| crystal | symmetry | system | functional | density of states within about 0.2 eV of the Fermi level [states/eV per atom] |
|---|---|---|---|---|
| Ni2YB2C | I4/mmm, tetragonal | +2% biaxial strain in the (001) plane | WC | 0.442 |